First-principles data

Calculations on a neutral Pt-on-Pd antisite in Sc4Pt2PdAg (R-3m) (32-atom cell) with hybrid DFT (HSE06) yield an average DOS within approximately ±0.4 eV of the Fermi level of 0.492 states/eV per atom.

With hybrid DFT (HSE06), we obtain for a neutral zirconium-on-hafnium antisite defect in HfZrGe$_{2}$As$_{2}$ (#99) (24-atom cell) an average DOS within approximately ±0.4 eV of the Fermi level of 0.260 states/eV per atom.

Calculations on Mg$_{2}$RhAu (#225) with hybrid DFT (HSE06) yield an average DOS within approximately ±0.4 eV of the Fermi level of 0.325 states/eV per atom.

Calculations on Nb$_{2}$SC MAX phase with DFT (LDA) yield an average DOS within approximately ±0.4 eV of the Fermi level of 0.452 states/eV per atom.

With hybrid DFT (HSE06), we obtain for a neutral calcium-on-gallium antisite defect (site 2 of 3) in Ca$_{5}$Ga$_{3}$ (#69) (32-atom cell) (remark: doubtful: the average over energy may be far from the value at the Fermi level itself, and can even change the other way) an average DOS within approximately ±0.4 eV of the Fermi level of 0.569 states/eV per atom.

Calculations on Sn substituting for Sb (site 2 of 3) in Ba2YPd3Sb4 (C222) (1 in 12) with hybrid DFT (HSE06) yield an average DOS within approximately ±0.4 eV of the Fermi level of 0.319 states/eV per atom.

Calculations on a neutral Al vacancy (4-fold site) in RhZn2Al6 (P31m) (27-atom cell) with DFT (r2SCAN) yield an average DOS within approximately ±0.4 eV of the Fermi level of 0.361 states/eV per atom.

Calculations on TiSTe (P2/m) with revTPSS yield an average DOS within approximately ±0.4 eV of the Fermi level of 0.401 states/eV per atom.

Calculations on a bismuth dopant on a tantalum site (6-fold site) in TaN (#189) (1 in 18) with r2SCAN-L yield an average DOS within approximately ±0.4 eV of the Fermi level of 0.145 states/eV per atom.

With DFT (r2SCAN), we obtain for a nickel dopant on a rhodium site (4-fold site) in Mg$_{2}$Rh$_{5}$AlB$_{2}$ (#127) (5% Ni) an average DOS within approximately ±0.4 eV of the Fermi level of 0.262 states/eV per atom.

With DFT (r2SCAN), we obtain for a cobalt dopant on a chromium site (site 2 of 3) in Cr$_{2}$Se$_{3}$ (#163) (1 in 16) an average DOS within approximately ±0.4 eV of the Fermi level of 0.217 states/eV per atom, a spin polarization P close to the Fermi level of 72.74 % and a highest spin magnetic moment among all atomic sites of 3.154 μ_B.

With OFR2, we obtain for a silver dopant on an iridium site (site 2 of 3) in La$_{2}$Ir$_{5}$B$_{4}$ (#69) (1 in 15) an average DOS within approximately ±0.4 eV of the Fermi level of 0.356 states/eV per atom.

Calculations on Pt$_{2}$Te$_{2}$Se$_{5}$S$_{3}$ (#1) with r2SCAN+D3(BJ) yield an average DOS within approximately ±0.4 eV of the Fermi level of 0.210 states/eV per atom, a G$_{Hill}$ of 16.81 GPa, a modulus of elasticity (Hill average) of 42.62 GPa, a Γ-point frequency of the computational cell's topmost phonon branch of 291.5 cm^-1, a polycrystalline Poisson's ratio ν (Hill average) of 0.267 and an aggregate compressional wave velocity V$_{P}$ of 2.825 km s⁻¹.

Calculations on an antimony dopant on a molybdenum site in W$_{2}$TiMoS$_{8}$ (#156) (1 in 4) with rVV10 yield an average DOS within approximately ±0.4 eV of the Fermi level of 0.240 states/eV per atom.

With hybrid DFT (HSE06), we obtain for a nickel dopant on a silicon site (site 2 of 3) in beta′-Mg$_{9}$Si$_{5}$ (1 in 10) an average DOS within approximately ±0.4 eV of the Fermi level of 0.179 states/eV per atom.

Calculations on Ti$_{2}$Sn (#139) with DFT (LDA) yield an average DOS within approximately ±0.4 eV of the Fermi level of 1.049 states/eV per atom.

With r2SCAN-L, we obtain for Mg3Ni2PdGa3 (P-6) an average DOS within approximately ±0.4 eV of the Fermi level of 0.447 states/eV per atom and a mixing energy relative to MgPdGa and MgNiGa in the P-62m structure of -9.080 meV atom⁻¹.

Calculations on a zirconium dopant on a niobium site (4-fold site) in Nb$_{3}$S (#5) (1 in 24) with hybrid DFT (HSE06) yield an average DOS within approximately ±0.4 eV of the Fermi level of 0.456 states/eV per atom.

Calculations on V$_{9}$Se$_{8}$ (#1) with DFT (r2SCAN) yield an average DOS within approximately ±0.4 eV of the Fermi level of 0.609 states/eV per atom.

With DFT (LDA), we obtain for a potassium dopant on a strontium site in SrAu$_{4}$In (#216) (25% K) an average DOS within approximately ±0.4 eV of the Fermi level of 0.496 states/eV per atom.

With HSEsol, we obtain for Sn substituting for Si (9-fold site) in ScRh3Si7 (R-3c) (1 in 28) an average DOS within approximately ±0.4 eV of the Fermi level of 0.137 states/eV per atom.

With DFT (LDA), we obtain for Nb2IrPdSi2 (Pmc21) an average DOS within approximately ±0.4 eV of the Fermi level of 0.509 states/eV per atom.

Calculations on NbVMo2Pt8 (Fmmm) with DFT (PBEsol) yield an average DOS within approximately ±0.4 eV of the Fermi level of 0.621 states/eV per atom and a mixing energy relative to NbMoPt$_{4}$ and VMoPt$_{4}$ in the Pmmm structure of -0.915 meV atom⁻¹.

With optB88-vdW, we obtain for an arsenic dopant on a tellurium site (site 1 of 4) in HfTiSe$_{2}$Te$_{2}$ (#156) (1 in 12) an average DOS within approximately ±0.4 eV of the Fermi level of 0.395 states/eV per atom.